Computed values

C₄H₂₀B₆N₂O₁₄ (P1̄, #2) by r²SCAN+rVV10 => electric field gradient Vzz at N -3.58 ×10²¹ V/m², asymmetry parameter η of the N EFG tensor 0.93, unsigned quadrupole coupling constant (QCC) of N 1.77 MHz, highest N NQR frequency 1.74 MHz
Al₂K₂O₇Sb₂ (P3̄m1, #164) by DFT-HSE06 => calculated smallest direct band-gap energy Eg,dir 4.77 eV, calculated energy gap including spin-orbit interaction 4.51 eV, calculated minimum direct band gap with spin-orbit coupling 4.76 eV
CaCdCs₂I₆ (P3̄m1, #164) by r²SCAN+rVV10 => Bader partial charge averaged over Cs sites 0.86 e, Bader partial charge averaged over Ca sites 1.49 e, Bader partial charge averaged over Cd sites 0.87 e, Bader partial charge averaged over I sites -0.68 e
V6Ge2B (P-62m) by DFT-r2SCAN => volume dependence of the magnetic moment, ∂ln m/∂ln V 37.2, B 167 GPa
Au₃In₈Sr₃ (Immm, #71) by DFT-r2SCAN => electronic density of states at the Fermi level N(EF) 0.36 per eV per atom
Sc2NiZn (P4/mmm) by DFT-r2SCAN => nearest-neighbour bond length d(Sc–Ni) 2.80 Å, nearest-neighbour bond length d(Sc–Zn) 2.80 Å
Br₂CaClK (Cmcm, #63) by DFT-HSE06 => calculated E_gap 5.96 eV
Ga₂MnMoO₈ (Cmmm, #65) by r²SCAN+U => molybdenum 4d occupation number per atom 3.2, molybdenum 4d band centre (filled states only, valence band top at zero) -4.93 eV, oxygen 2p occupation number per atom 4.9, oxygen 2p band centre (filled states only, valence band top at zero) -2.99 eV
BO₄SrY (Pnma, #62) by r²SCAN shifted to the HSE06 gap => long-wavelength refractive index 1.74, high-frequency dielectric constant ε∞ 3.03, refractive index n (λ = 589 nm) 1.76, Δn (long-wavelength limit) 0.023, birefringence value (Δn) at λ = 589 nm 0.024, Abbe number 57
Ba₂Mg₃Sr₃ (Immm, #71) by DFT-r2SCAN => V/N 43.3 Å^3/atom
Al₂CrHf₆ (P6̄2m, #189) by DFT-r2SCAN => E_f -0.17 eV per atom
Eu₄H₁₄Mg₃ (P6̄2m, #189) by DFT-r2SCAN => ⟨V_Bader⟩(Eu) 19.6 Å³, ⟨V_Bader⟩(Mg) 5.8 Å³, ⟨V_Bader⟩(H) 10.9 Å³